DFT results

With PET-OMAD-S (machine-learned potential), we obtain for a sheet of HfSe2 a lowest optical phonon at the zone centre (negative if imaginary) of 93.25 cm⁻¹. Calculations on SrCePdO4 (I4mm, #107) with rVV10 (remark: doubtful: it includes the strain energy of another functional's geometry) yield an energy of formation of -2.35 eV per atom. With rev-vdW-DF2, we obtain for NbSnS4 (P-3m1, #164) a volume of 21.0 Å³ per atom. With rev-vdW-DF2, we obtain for AlB4N4Sb (Cm, #8) a mean distance from the Sb site to its 3 nearest neighbours of 2.367 Å. With HSE06@PBE, we obtain for a sheet of Ga4N3Cl3 (+2% uniaxial strain along a shortest lattice vector, other dimensions held) a computed smallest direct gap of 3.789 eV. With DFT (PBE), we obtain for Sr2ScS3F (I4mm, #107) (4.5 GPa) a change in volume of -6.960 %. Calculations on ordered Ge1.5Si1.5N4 (C2, #5) with HSE06@PBE yield a computed smallest direct gap of 4.617 eV. With PBE0@PBE, we obtain for δ-ZnCl2 a computed band gap of 6.42 eV. With optB88-vdW, we obtain for Co3PtSi4 (R3) a density of states within about 0.2 eV of the Fermi level of 0.423 states/eV per atom. Calculations on ordered SnS1.25Se0.75 (R3m, #160) with DFT (PBEsol) yield a volume of 24.4 Å³ per atom. Calculations on HfTiN2 (C2/m) (on the lattice of HfZrN2) with vdW-DF-cx yield a density of states within about 0.2 eV of the Fermi level of 0.363 states/eV per atom. Calculations on cubic Ag2O (+3.6% shear deformation between [001] and [110]) with MACE-MPA-0+D3(BJ) (machine-learned potential) yield a lowest optical phonon at the zone centre (negative if imaginary) of 26.56 cm⁻¹. With PBEsol+U, we obtain for ZnNi3O4 (R-3m, #166) a net moment of 0.00 μB per atom. Calculations on NaNbS3 (R3c) with DFT (PBEsol) yield a mean electron mass of 0.39 electron masses. With DFT (r2SCAN), we obtain for a sheet of Sn2BiNbO6 a lattice constant a of 5.556 Å, a mean distance to the nearest neighbour of 2.068 Å, a height between the outermost atoms of 4.410 Å, a shortest distance from Sn to its first shell of neighbours of 2.152 Å and a longest distance from Sn to its first shell of neighbours of 2.152 Å. With PET-MAD-S 1.6 (machine-learned potential), we obtain for KAgBr2 (P-3m1, #164) an energy of formation of -1.28 eV per atom. Calculations on ordered MoS0.5Se1.5 (P3m1, #156) (biaxial ε_∥ = -0.75%, (0001) plane) with HSE06@PBE yield a computed smallest direct gap of 1.782 eV. With DFT (PBEsol), we obtain for Ag2GeO2 (C2/c, #15) (+3% [001] uniaxial strain) a volume of 15.3 Å³ per atom. With DFT (PBEsol), we obtain for ordered SnS0.4Se0.4Te0.2 (Imm2, #44) (biaxial ε_∥ = -1.5%, (010) plane) a longest distance from Sn to its first shell of neighbours of 3.068 Å and a strain normal to the (010) plane of 0.260 %. Calculations on L21 TmAu2In with DFT (PBEsol) yield a net moment of 0.35 μB per atom. With DFT (r2SCAN), we obtain for Pb3Zr2TiO9 (Amm2) (-3% biaxial strain in the (100) plane) a lattice constant a of 4.158 Å, a lattice constant b of 16.90 Å, a lattice constant c of 5.744 Å, a density of 8.197 g/cm³, a mean distance to the nearest neighbour of 2.058 Å and a shortest distance from Pb to its first shell of neighbours of 2.384 Å. Calculations on In2CTe (R3m, #160) (biaxial ε_∥ = -1%, (0001) plane) with DFT (PBE) (remark: without LO-TO splitting) yield a top optical phonon of 476 cm⁻¹. Calculations on Mn4Hg3Pd (Im-3m, #229) with DFT-LDA yield a net moment of 0.00 μB per atom. Calculations on ordered W0.5Mo0.5O3 (P21, #4) (-2.25% [010] uniaxial strain) with DFT (PBEsol) yield an energy relative to the unstrained cell of 1.352 meV/atom and a uniaxial stress, positive in tension of -2.023 GPa.